DFT results

orthorhombic BaSr₂Zn₄ in Immm
functional: DFT (r2SCAN)
Ba 5d projected DOS at the Fermi level (states/eV per Ba atom): 1.41
Sr 4d projected DOS at the Fermi level (states/eV per Sr atom): 0.92
Zn 3d projected DOS at the Fermi level (states/eV per Zn atom): 0.005

orthorhombic CsCuAmS₃ in Cmcm
functional: r2SCAN+rVV10
Cu 3d projected DOS at the Fermi level (states/eV per Cu atom): 0.31
Am 6d projected DOS at the Fermi level (states/eV per Am atom): 0.077
Am 5f projected DOS at the Fermi level (states/eV per Am atom): 1.14
S 3p projected DOS at the Fermi level (states/eV per S atom): 0.28

YNi2Sb2 in P4/nmm
functional: DFT (r2SCAN)
Y 4d projected DOS at the Fermi level (states/eV per Y atom): 0.44
Ni 3d projected DOS at the Fermi level (states/eV per Ni atom): 0.43
Sb 5s projected DOS at the Fermi level (states/eV per Sb atom): 0.030
Sb 5p projected DOS at the Fermi level (states/eV per Sb atom): 0.24

Ca2Pd3Ga4Al in P-4m2
functional: DFT (r2SCAN)
Ca 3d projected DOS at the Fermi level (states/eV per Ca atom): 0.38
Pd 4d projected DOS at the Fermi level (states/eV per Pd atom): 0.24
Ga 4s projected DOS at the Fermi level (states/eV per Ga atom): 0.055
Ga 4p projected DOS at the Fermi level (states/eV per Ga atom): 0.51
Al 3p projected DOS at the Fermi level (states/eV per Al atom): 0.29

monoclinic FeCuP₆ in C2/m
functional: DFT (r2SCAN)
Fe 3d projected DOS at the Fermi level (states/eV per Fe atom): 0.62
Cu 3d projected DOS at the Fermi level (states/eV per Cu atom): 0.30
P 3p projected DOS at the Fermi level (states/eV per P atom): 0.22

Sc5In2Si in I4/mcm
functional: DFT (r2SCAN)
Sc 3d projected DOS at the Fermi level (states/eV per Sc atom): 1.12
In 5s projected DOS at the Fermi level (states/eV per In atom): 0.018
In 5p projected DOS at the Fermi level (states/eV per In atom): 0.32
Si 3p projected DOS at the Fermi level (states/eV per Si atom): 0.11

tetragonal VMo₂Ge in P4₂/mmc
functional: DFT (r2SCAN)
V 3d projected DOS at the Fermi level (states/eV per V atom): 0.82
Mo 4d projected DOS at the Fermi level (states/eV per Mo atom): 0.48
Ge 4s projected DOS at the Fermi level (states/eV per Ge atom): 0.010
Ge 4p projected DOS at the Fermi level (states/eV per Ge atom): 0.089

WRuP in Pnma
functional: DFT (r2SCAN)
W 5d projected DOS at the Fermi level (states/eV per W atom): 1.30
Ru 4d projected DOS at the Fermi level (states/eV per Ru atom): 0.55
P 3p projected DOS at the Fermi level (states/eV per P atom): 0.098

cubic ZrPtCuZn in F-43m
functional: DFT (r2SCAN)
Zr 4d projected DOS at the Fermi level (states/eV per Zr atom): 1.33
Pt 5d projected DOS at the Fermi level (states/eV per Pt atom): 0.25
Cu 3d projected DOS at the Fermi level (states/eV per Cu atom): 0.22
Zn 3d projected DOS at the Fermi level (states/eV per Zn atom): 0.010

rhombohedral Ba₂Au₆SnSi in R-3m
functional: DFT (r2SCAN)
Ba 5d projected DOS at the Fermi level (states/eV per Ba atom): 0.53
Au 5d projected DOS at the Fermi level (states/eV per Au atom): 0.074
Sn 5s projected DOS at the Fermi level (states/eV per Sn atom): 0.064
Sn 5p projected DOS at the Fermi level (states/eV per Sn atom): 0.42
Si 3p projected DOS at the Fermi level (states/eV per Si atom): 0.41

ZrTi3 in Pmmn
functional: DFT (r2SCAN)
Zr 4d projected DOS at the Fermi level (states/eV per Zr atom): 0.49
Ti 3d projected DOS at the Fermi level (states/eV per Ti atom): 0.97

CrRu5Ga4 in P4/mmm
functional: DFT (r2SCAN)
Cr 3d projected DOS at the Fermi level (states/eV per Cr atom): 0.85
Ru 4d projected DOS at the Fermi level (states/eV per Ru atom): 1.03
Ga 4s projected DOS at the Fermi level (states/eV per Ga atom): 0.013
Ga 4p projected DOS at the Fermi level (states/eV per Ga atom): 0.11

CoRuS2 in P-4m2
functional: r2SCAN+rVV10
Co 3d projected DOS at the Fermi level (states/eV per Co atom): 0.41
Ru 4d projected DOS at the Fermi level (states/eV per Ru atom): 0.39
S 3p projected DOS at the Fermi level (states/eV per S atom): 0.21

monoclinic AgCo₅Se₈ in Cm
functional: DFT (r2SCAN)
Ag 4d projected DOS at the Fermi level (states/eV per Ag atom): 0.030
Co 3d projected DOS at the Fermi level (states/eV per Co atom): 0.29
Se 4p projected DOS at the Fermi level (states/eV per Se atom): 0.19

monoclinic Na₃YbF₇ in Cm
functional: DFT (r2SCAN)
Yb 5d projected DOS at the Fermi level (states/eV per Yb atom): 0.003
Yb 4f projected DOS at the Fermi level (states/eV per Yb atom): 0.61
F 2p projected DOS at the Fermi level (states/eV per F atom): 0.21

cubic NbVCrFe in F-43m
functional: DFT (r2SCAN)
Nb 4d projected DOS at the Fermi level (states/eV per Nb atom): 0.68
V 3d projected DOS at the Fermi level (states/eV per V atom): 0.63
Cr 3d projected DOS at the Fermi level (states/eV per Cr atom): 0.58
Fe 3d projected DOS at the Fermi level (states/eV per Fe atom): 0.55

Cu3Ag in P4/nmm
functional: DFT (r2SCAN)
Cu 3d projected DOS at the Fermi level (states/eV per Cu atom): 0.092
Ag 4d projected DOS at the Fermi level (states/eV per Ag atom): 0.048

monoclinic Gd₅Pd₂O₁₂ in C2/m
functional: DFT (r2SCAN)
Gd 5d projected DOS at the Fermi level (states/eV per Gd atom): 0.045
Gd 4f projected DOS at the Fermi level (states/eV per Gd atom): 0.097
Pd 4d projected DOS at the Fermi level (states/eV per Pd atom): 0.89
O 2p projected DOS at the Fermi level (states/eV per O atom): 0.51

orthorhombic MgCu₂Zn₁₀ in Fmmm
functional: DFT (r2SCAN)
Cu 3d projected DOS at the Fermi level (states/eV per Cu atom): 0.080
Zn 3d projected DOS at the Fermi level (states/eV per Zn atom): 0.008

Ba2Cr2OSe2F2 in I4/mmm
functional: DFT (r2SCAN)
Ba 5d projected DOS at the Fermi level (states/eV per Ba atom): 0.018
Cr 3d projected DOS at the Fermi level (states/eV per Cr atom): 0.23
O 2p projected DOS at the Fermi level (states/eV per O atom): 0.002
Se 4p projected DOS at the Fermi level (states/eV per Se atom): 0.096
F 2p projected DOS at the Fermi level (states/eV per F atom): 0.001

cubic Ni₂₀Zn₃B₆ in Fm-3m
functional: DFT (r2SCAN)
Ni 3d projected DOS at the Fermi level (states/eV per Ni atom): 0.53
Zn 3d projected DOS at the Fermi level (states/eV per Zn atom): 0.015
B 2p projected DOS at the Fermi level (states/eV per B atom): 0.16

CrAg2Au8 in P-1
functional: DFT (r2SCAN)
Cr 3d projected DOS at the Fermi level (states/eV per Cr atom): 0.54
Ag 4d projected DOS at the Fermi level (states/eV per Ag atom): 0.047
Au 5d projected DOS at the Fermi level (states/eV per Au atom): 0.075

monoclinic Fe₂RhSe₄ in C2/m
functional: r2SCAN+rVV10
Fe 3d projected DOS at the Fermi level (states/eV per Fe atom): 0.66
Rh 4d projected DOS at the Fermi level (states/eV per Rh atom): 0.42
Se 4p projected DOS at the Fermi level (states/eV per Se atom): 0.26

orthorhombic CaRuCu in Imma
functional: DFT (r2SCAN)
Ca 3d projected DOS at the Fermi level (states/eV per Ca atom): 0.16
Ru 4d projected DOS at the Fermi level (states/eV per Ru atom): 0.71
Cu 3d projected DOS at the Fermi level (states/eV per Cu atom): 0.12

orthorhombic La₃Sc₂Mg₃ in Immm
functional: DFT (r2SCAN)
La 5d projected DOS at the Fermi level (states/eV per La atom): 1.43
La 4f projected DOS at the Fermi level (states/eV per La atom): 0.14
Sc 3d projected DOS at the Fermi level (states/eV per Sc atom): 1.17

orthorhombic Ba₂AuTeSe₅ in Cmc2₁
functional: r2SCAN+rVV10
Ba 5d projected DOS at the Fermi level (states/eV per Ba atom): 0.034
Au 5d projected DOS at the Fermi level (states/eV per Au atom): 0.37
Te 5s projected DOS at the Fermi level (states/eV per Te atom): 0.002
Te 5p projected DOS at the Fermi level (states/eV per Te atom): 0.009
Se 4p projected DOS at the Fermi level (states/eV per Se atom): 0.25

tetragonal RhAuZn₂ in I4/mmm
functional: DFT (r2SCAN)
Rh 4d projected DOS at the Fermi level (states/eV per Rh atom): 0.33
Au 5d projected DOS at the Fermi level (states/eV per Au atom): 0.036
Zn 3d projected DOS at the Fermi level (states/eV per Zn atom): 0.008

tetragonal Mg₂Rh₅B₃ in P4/mbm
functional: DFT (r2SCAN)
Rh 4d projected DOS at the Fermi level (states/eV per Rh atom): 0.32
B 2p projected DOS at the Fermi level (states/eV per B atom): 0.18

tetragonal V₂MoRh in P4/mmm
functional: DFT (r2SCAN)
V 3d projected DOS at the Fermi level (states/eV per V atom): 1.34
Mo 4d projected DOS at the Fermi level (states/eV per Mo atom): 0.27
Rh 4d projected DOS at the Fermi level (states/eV per Rh atom): 0.84

monoclinic Ni₃SiB in C2/m
functional: DFT (r2SCAN)
Ni 3d projected DOS at the Fermi level (states/eV per Ni atom): 0.30
Si 3p projected DOS at the Fermi level (states/eV per Si atom): 0.15
B 2p projected DOS at the Fermi level (states/eV per B atom): 0.17

orthorhombic CuMgRhO₄ in Imma
functional: r2SCAN+U
Cu 3d projected DOS at the Fermi level (states/eV per Cu atom): 0.089
Rh 4d projected DOS at the Fermi level (states/eV per Rh atom): 0.90
O 2p projected DOS at the Fermi level (states/eV per O atom): 0.20

triclinic Pd₄Pt₇In in P-1
functional: DFT (r2SCAN)
Pd 4d projected DOS at the Fermi level (states/eV per Pd atom): 1.18
Pt 5d projected DOS at the Fermi level (states/eV per Pt atom): 1.41
In 5s projected DOS at the Fermi level (states/eV per In atom): 0.061
In 5p projected DOS at the Fermi level (states/eV per In atom): 0.13